r²SCAN predicts that sodium tantalum oxide (Na2Ta4O11) (space group R-3c) has a net moment of 0.00 μB/atom.

r²SCAN gives BaPtIn3 (space group I4mm) a density of 8.35 g/cm³, an energy above competing phases of 9 meV/atom, a cohesive energy of 3.67 eV/atom and a states at Fermi level of 0.48 per eV per atom.

Boltzmann equation in r²SCAN+U gives Fe2(SeO4)3 (space group P21/c) a share of the lattice thermal conductivity that is tunnelling between modes at 300 K by the Boltzmann equation in r2SCAN+U of 45.00 % and a mean width of the phonons, as a share of their frequency, in r2SCAN+U at 300 K of 3.6 %.

Slack's formula on r²SCAN+U's elastic constants gives ZnMnF6 (space group R-3) a lattice thermal conductivity at 300 K by Slack's formula of 9.65 W/(m K).

r²SCAN predicts that Cu2ZnSiTe2Se2 (space group C2) (temperature: 300) has a lattice thermal conductivity along c at 300 K by the Boltzmann equation in r2SCAN of 4.02 W/(m K).

r²SCAN+U predicts that the (110) surface plane of nickel vanadium oxide (NiV2O6) (space group P21/c) has a surface energy of 0.64 J/m2.

ensemble Monte Carlo (on r²SCAN's valleys corrected by HSE06) predicts that ordered Mg0.6Hg0.4Se (space group I-4m2) has a fall of the electrons' velocity between the field of its maximum and twice that field of 24 %, a maximum drift velocity of electrons of 1.57 10⁷ cm/s, a field at which electrons reach 90% of their maximum velocity of 35 kV/cm, an electron mobility along the field by Monte Carlo of 510 cm²/(V s), a field at the electrons' peak velocity of 49 kV/cm and a mean energy of electrons at 100 kV/cm of 0.724 eV.

Boltzmann equation in r²SCAN gives wolframite-type ScTaO4 a share of the lattice thermal conductivity that is tunnelling between modes at 300 K by the Boltzmann equation in r2SCAN of 4.00 %, a ratio of the best direction's lattice thermal conductivity to the worst's at 300 K by the Boltzmann equation in r2SCAN of 1.76, a lattice thermal conductivity in its worst direction at 300 K by the Boltzmann equation in r2SCAN of 6.75 W/(m K), a mean width of the phonons, as a share of their frequency, at 300 K by the Boltzmann equation in r2SCAN of 1.60 %, a mean lattice thermal conductivity at 300 K by the Boltzmann equation in r2SCAN of 9.46 W/(m K) and a mean lattice thermal conductivity in r2SCAN at 300 K in grains of 20 nm of 4.01 W/(m K).

r²SCAN+rVV10 gives HfGeS (space group P4/nmm) a density of 9.11 g/cm³, an energy above competing phases of -63 meV/atom, a cohesive energy of 5.84 eV/atom and a states at Fermi level of 0.13 per eV per atom. Measurements on it find a density of 9.09 g/cm³ (tetragonal, X-ray density).

vdW-DF-cx predicts that tantalum selenide (Ta5Se2) (space group I4/mmm) has a net moment of 0.00 μB/atom.

r²SCAN+DMFT at 600 K with no U on the anions, paramagnetic, from the conductivity under 0.5 eV predicts that LiTi3N4 (space group Cmmm) has a plasma energy of the conductivity under 0.5 eV by DMFT of 4.31 eV.

r²SCAN+rVV10 predicts that Cu2Ga2Te3S (space group C2) has a lattice thermal conductivity in its best direction at 300 K by the Boltzmann equation in r2SCAN of 8.38 W/(m K).

HSE06 with spin-orbit coupling gives rubidium copper telluride (Rb3CuTe2) (space group R-3c) a density-of-states mass of the n side's electrons of 0.34 mₑ and a computed excess of its least direct gap over that gap of 0.04 eV.

r²SCAN predicts that Zn2VN3 (space group Cmc21) has a density of 5.39 g/cm³, an energy above competing phases of -126 meV/atom and a cohesive energy of 4.24 eV/atom.

r²SCAN gives magnesium hafnium oxide (Mg2HfO4) (space group C2/m) a lattice thermal conductivity in its best direction at 300 K by the Boltzmann equation in r2SCAN of 17.30 W/(m K).

r²SCAN+rVV10 predicts that the (100) surface plane of sulvanite Cu3NbTe4 has an ionization energy of 4.56 eV.